Computed values

When CeMnCl6 [#102] (U: 5, valence: 4) is calculated with r²SCAN+U, with Ce⁴⁺ and U = 5 eV, the lowest empty 4f level in r2SCAN+U is 1.2 eV.